According to r²SCAN, NbHfC₂ (space group P4/mmm) has an unscreened Drude plasma frequency ħω_p of 6.22 eV, a lowest principal unscreened plasma frequency of 5.98 eV, an energy of the lowest-lying plasmon of 21.95 eV, a solar energy absorption of an opaque layer of 47 %, a T_vis of a 10 nm film of 45 % and a width of the hyperbolic frequency range of 0.00 eV.

At the r²SCAN level, W₅Nb₆Ta (space group Immm) shows an unscreened Drude plasma frequency ħω_p of 7.23 eV, a lowest principal unscreened plasma frequency of 6.87 eV, an energy of the lowest-lying plasmon of 14.41 eV, a localized surface plasmon resonance quality factor −ε_1/ε_2 at 633 nm of 0.15, a solar energy absorption of an opaque layer of 33 % and a T_vis of a 10 nm film of 21 %.

At the r²SCAN level, Au₄Cu₂Ca (space group I4/mmm) shows an unscreened Drude plasma frequency ħω_p of 5.93 eV, a lowest principal unscreened plasma frequency of 5.53 eV, a localized surface plasmon resonance quality factor −ε_1/ε_2 at 633 nm of 0.82, a solar energy absorption of an opaque layer of 32 %, a T_vis of a 10 nm film of 32 % and a width of the hyperbolic frequency range of 0.00 eV.

At the r²SCAN level, Sc3Rh2Ge4 (space group C2/m) shows an unscreened Drude plasma frequency ħω_p of 2.92 eV, a lowest principal unscreened plasma frequency of 1.97 eV, an energy of the lowest-lying plasmon of 16.89 eV, a solar energy absorption of an opaque layer of 46 %, a T_vis of a 10 nm film of 23 % and a width of the hyperbolic frequency range of 0.00 eV.

At the r²SCAN level, CaLaIrGe2 (space group C2/m) shows an unscreened Drude plasma frequency ħω_p of 3.07 eV, a lowest principal unscreened plasma frequency of 1.65 eV, an energy of the lowest-lying plasmon of 14.34 eV, a solar energy absorption of an opaque layer of 51 %, a T_vis of a 10 nm film of 30 % and a width of the hyperbolic frequency range of 0.00 eV.

According to r²SCAN, Th6Mn23 (space group Fm-3m) has an unscreened Drude plasma frequency ħω_p of 2.10 eV, an energy of the lowest-lying plasmon of 13.94 eV, a localized surface plasmon resonance quality factor −ε_1/ε_2 at 633 nm of 0.21, a solar energy absorption of an opaque layer of 39 %, a T_vis of a 10 nm film of 21 % and a mean interband ε″ (800–2500 nm) of 49.

At the r²SCAN level, Pt₄B (space group I4₁/amd) shows an unscreened Drude plasma frequency ħω_p of 5.73 eV, a lowest principal unscreened plasma frequency of 5.36 eV, a localized surface plasmon resonance quality factor −ε_1/ε_2 at 633 nm of 0.49, a solar energy absorption of an opaque layer of 34 %, a T_vis of a 10 nm film of 31 % and a width of the hyperbolic frequency range of 0.00 eV.

At the r²SCAN level, Ni₉Cr₂Ti (space group P4/mmm) shows an unscreened Drude plasma frequency ħω_p of 3.13 eV, a lowest principal unscreened plasma frequency of 2.43 eV, an energy of the lowest-lying plasmon of 10.85 eV, a solar energy absorption of an opaque layer of 35 %, a T_vis of a 10 nm film of 11 % and a width of the hyperbolic frequency range of 0.00 eV.

According to r²SCAN, Cu₆NaSe₄ (space group R3̄m) has an unscreened Drude plasma frequency ħω_p of 2.05 eV, a lowest principal unscreened plasma frequency of 0.61 eV, a solar energy absorption of an opaque layer of 70 %, a T_vis of a 10 nm film of 50 % and a mean interband ε″ (800–2500 nm) of 5.4.

According to r²SCAN, Cu₂Rh₂La₃Ge₄ (space group Immm) has an unscreened Drude plasma frequency ħω_p of 3.21 eV, a lowest principal unscreened plasma frequency of 3.06 eV, an energy of the lowest-lying plasmon of 14.00 eV, a solar energy absorption of an opaque layer of 49 %, a T_vis of a 10 nm film of 31 % and a width of the hyperbolic frequency range of 0.00 eV.

At the r²SCAN level, BiSn₃Zn₄Sr₂ (space group P4̄m2) shows an unscreened Drude plasma frequency ħω_p of 4.60 eV, a lowest principal unscreened plasma frequency of 1.30 eV, an energy of the lowest-lying plasmon of 12.02 eV, a solar energy absorption of an opaque layer of 42 %, a T_vis of a 10 nm film of 16 % and a width of the hyperbolic frequency range of 0.40 eV.

At the r²SCAN level, Ga₂Pd₂La (space group P4/nmm) shows an unscreened Drude plasma frequency ħω_p of 4.45 eV, a lowest principal unscreened plasma frequency of 2.93 eV, an energy of the lowest-lying plasmon of 12.50 eV, a localized surface plasmon resonance quality factor −ε_1/ε_2 at 633 nm of 0.68, a solar energy absorption of an opaque layer of 34 % and a T_vis of a 10 nm film of 38 %.